DFT results

Si(100)-(2×1):Br with one Br on each dimer atom, etch step (*Si)2(*SiBr)SiBr + Cl(g) → (*Si)2SiBrCl + *SiBr• (Cl• breaking the Si-Si dimer bond), periodic surface cell, 1.18 nm² in area
functional: rev-vdW-DF2//r²SCAN+rVV10
remark: r2SCAN+rVV10 missed its lab check on barriers; a barrierless path may exist; semilocal DFT tends to lower or remove radicals' barriers
activation barrier (from the adsorbed state): 0.30 eV
reverse barrier (from an intermediate): 0.94 eV

α-cristobalite SiO2(101) surface with a single-silanol density of 4.9 nm⁻², reaction O-Co(iPr-amd)* + H2O + H2O → O-Co(OH)* + HiPr-amd + H2O (co-reactant's ligand exchange; following O-H* + Co(iPr-amd)2 → O-Co(iPr-amd)* + HiPr-amd; the grafted Co is bonded to one O and one OH of the surface; iPr-amd = N,N'-diisopropylacetamidinato), slab model with a 1.63 nm² lateral cell
functional: rev-vdW-DF2//r²SCAN+rVV10
remark: r2SCAN+rVV10 missed its lab check on barriers; the reference surface isn't in its lowest form; the reference surface relaxed to a lower form
activation barrier (from the adsorbed state): 0.20 eV
transition-state energy (relative to the separated reactants): -0.98 eV
reverse barrier (from the adsorbed products): 0.30 eV
overall barrier (largest rise from any state to a later one, desorption included): 2.00 eV

adsorbate-free α-Al2O3(1-102), etch step *AlF2 + HF(g) → *AlF2-F + H (on 1 O), where F is shared with Al (HF splitting its H-F bond; once the site has reacted with 2 HF), simulation box with 1.22 nm² in-plane area
functional: rev-vdW-DF2//r²SCAN+rVV10
remark: not checked against measurements; a barrierless path may exist; a higher saddle may lie on the way; the saddle covers only a later part of the step
activation barrier (from the start of the path): 0.02 eV
transition-state energy (relative to the separated reactants): -1.75 eV
overall barrier (largest rise from any state to a later one): 0.02 eV

H-terminated Ge(100)-(2×1) with one H per dimer atom, reaction Ge-H* + SiH2Cl2 → Ge-SiH2Cl* + HCl (ligand exchange on a hydrogen-ended surface), slab model with a 1.28 nm² lateral cell
functional: RPBE//r²SCAN+rVV10
remark: not checked against measurements
activation barrier (from the adsorbed state): 1.84 eV
transition-state energy (relative to the separated reactants): 2.10 eV
reverse barrier (from the adsorbed products): 1.15 eV
overall barrier (largest rise from any state to a later one, desorption included): 2.10 eV